Simulation summary

## calcium nickel germanide CaNiGe [No. 129], (100)-oriented surface, terminated by a half-occupied layer of CaNiGe over CaNiGe
r²SCAN results
surface energy γ: 1.09 J/m2